Simulation summary

formula & space group & theory & magnetic moment [μ_B/atom] \\
\hline
P1 Rh1 Sb1 & P2$_1$/c, no. 14 & r²SCAN+rVV10 & 0.0 \\